monoclinic Hf₂Ti₃C₄ [C2/m] | LDA | DOS within ~0.4 eV of EF 0.281 states/eV per atom
hexagonal Ti₄NiGaN₂ [P-6m2], Ge_Ga, 1 out of 4 | PBEsol | DOS within ~0.4 eV of EF 0.595 states/eV per atom
cubic Ta₃Ni [Pm-3n] | HSE12s | DOS within ~0.4 eV of EF 0.774 states/eV per atom
rhombohedral MgTi₂C [R-3m], Si_C, 1 out of 7 | optB88-vdW | DOS within ~0.4 eV of EF 0.631 states/eV per atom
orthorhombic Y₂Ni₄ZnGe₃ [C222], Cu_Ni (site 2 of 3), 1 out of 12 | vdW-DF3-opt1 | DOS within ~0.4 eV of EF 0.633 states/eV per atom
monoclinic NbW₄S₈Se₂ [Cm], neutral W_Se (site 1 of 2), 30-atom supercell | r2SCAN+rVV10 (remark: doubtful: the average over energy may be far from the value at the Fermi level itself, and can even change the other way) | DOS within ~0.4 eV of EF 0.227 states/eV per atom
trigonal NbTi₂SiC₄ [P3m1], B_C (next to 3 Si and 1 Ti), 1 out of 16 | HSE06 | DOS within ~0.4 eV of EF 0.278 states/eV per atom
Ba2La2SiGe3 [Cm] | HSE06 | DOS within ~0.4 eV of EF 0.557 states/eV per atom | mixing energy relative to BaLaSi₂ and BaLaGe₂ in the Cmcm structure 3.666 meV atom⁻¹
tetragonal Ca₂RhNiGe₂ [P-4m2], Fe_Rh, 1 out of 4 | r²SCAN | DOS within ~0.4 eV of EF 0.613 states/eV per atom | spin polarization near EF 1.29 % | cell spin magnetic moment 4.563 Bohr magnetons | largest atomic spin magnetic moment 2.575 Bohr magnetons
tetragonal VNbMo₂O₁₀ [P4mm], neutral Va_O (next to 1 Mo and 1 Nb), 28-atom supercell | LDA | DOS within ~0.4 eV of EF 0.271 states/eV per atom | spin polarization near EF 1.24 % | cell spin magnetic moment 0.232 Bohr magnetons | largest atomic spin magnetic moment 0.118 Bohr magnetons
r-TiAl₂, Mn_Al (next to 6 Al and 6 Ti), 12.5% Mn substitution | LDA | DOS within ~0.4 eV of EF 0.639 states/eV per atom | spin polarization near EF -3.94 % | cell spin magnetic moment 1.435 Bohr magnetons | largest atomic spin magnetic moment 1.658 Bohr magnetons
MoPAs [C2/m], Se substituting for P, 1 in 12 | r²SCAN | DOS within ~0.4 eV of EF 0.305 states/eV per atom